Simulation summary

compound & case & method & remark & result \\
\hline
free-standing Hf$_{0.5}$Zr$_{0.5}$O$_2$ slab (parent phase: tetragonal P42/nmc, orientation: (001), cation layers: 6) & indexed on a 3.6 × 3.6 × 5.2 Å cell, Hf and Zr in alternate planes, with 2 × (O replaced by NH) on each face per 26 Å² cell & one-shot HSE06 on r2SCAN+rVV10 orbitals and geometries & this method missed its lab check; it may have no barrier to the lower form; sensitive to the arrangement of H; only metastable; the k-mesh can miss a band edge & ionisation energy from the bulk band edge (mean of both faces) 7.11 eV \\
m-HfO$_2$ (011) slab in vacuum (P21/c, 8 cation layers) & at -1.5% biaxial strain, bare & one-shot HSE06 on r2SCAN+rVV10 orbitals and geometries & not checked against measurements; the k-mesh can miss a band edge & ionization energy averaged over both surfaces 7.76 eV; electron affinity E$_{vac}$ − E$_C$ (avg. of both sides) 1.97 eV; calculated E$_g$ (counting any surface states) 5.79 eV \\
Pca2_1 ZrO$_2$ (101) slab in vacuum (4 cation layers) & polar axis c, with 3 H2O taken up on each face and 1 × (H⁺ taken off on the positive face and H⁺ added on the negative face) per 37 Å² cell & HSE06 on r2SCAN+rVV10 geometries & not checked against measurements; sensitive to the arrangement of H; the k-mesh can miss a band edge & IP of the P+ surface 6.30 eV; ionization energy of the negative polar surface 6.63 eV; electron affinity (EA) on the face with positive polarisation charge 0.95 eV; electron affinity (negative polarization face) 1.28 eV; calculated E$_g$ (counting any surface states) 5.35 eV \\